ordered Mg$_{0.25}$Cd$_{0.25}$Zn$_{0.5}$O (R3m, No. 160) was studied in DFT-PBEsol, where its bulk modulus B equals 124 GPa.
HgO (P3221) was studied in HSE06+D3 (remark: without LO-TO splitting), where its ω$_{max}$(Γ) equals 628 1/cm.
Within DFT-PBEsol, RhCu3 (P-6m2) is found to have a c$_{13}$ of 117.8 GPa, a c$_{33}$ of 323.0 GPa, a c$_{44}$ of 54.00 GPa, a direction-averaged ω$_p$ of 7.035 eV, an unscreened plasma energy in the basal plane of 7.504 eV and a c-axis Drude plasma frequency of 5.989 eV.
Within DFT-PBEsol, ordered BeSiP$_{1.5}$Sb$_{0.5}$ (C2, No. 5) (remark: doubtful) is found to have an average ε$_∞$ of 11.37 and a static refractive index n(0) averaged over directions of 3.372.
Ca$_2$CdIBr$_5$ (Cm, No. 8) (under uniaxial strain of -1.2% in the [010] direction) was studied in r²SCAN+D3(BJ), where its wavenumber of the lowest-lying optical phonon at the Brillouin zone centre (negative if imaginary) equals 32.23 1/cm.
Mg3BeN2O (P4/mmm) was studied in DFT (LDA), where its ΔE$_f$ equals -1.57 eV atom⁻¹.
Within DFT-PBEsol, ordered NbW$_{0.5}$Mo$_{0.5}$C$_2$ (P3m1, No. 156) is found to have a c$_{33}$ of 822.4 GPa, a c$_{44}$ of 144.3 GPa, a Poisson's ratio (Voigt–Reuss–Hill average) of 0.273, a longitudinal sound speed in the polycrystalline material of 7.588 km s⁻¹, a transverse wave speed c$_T$ in a polycrystalline solid of 4.239 km s⁻¹ and an elastic-constant Debye temperature T$_D$ of 636.7 K.
Within hybrid DFT (HSE06), chalcopyrite AgGaS$_2$ (I$\bar{4}$2d, No. 122) (ε$_{biax}$ = -1.5% in the (110) plane) is found to have a wavenumber of the lowest-lying optical phonon at the Brillouin zone centre (negative if imaginary) of 36.55 1/cm.